## amorphous In-Ga-Zn oxide (In:Ga:Zn = 1:1:4), O atom (bonded to 1 Ga and 2 Zn; 3.98 Å from the defect) at an O vacancy holding one H (charge -1; as H on metal; the missing O was bonded to 1 In and 3 Zn; nearest metals Zn at 1.6 Å, Zn at 1.8 Å, In at 2.0 Å, Zn at 2.1 Å and Zn at 3.5 Å)
LAK on r2SCAN geometries results
remark: such values missed their lab check; a learned potential made the glass; it may ionize in a larger cell; metals trap two of the electrons, and in HSE06 such forms are almost never as stable as charge +1
quadrupole coupling C_Q of ¹⁷O: 5.03 MHz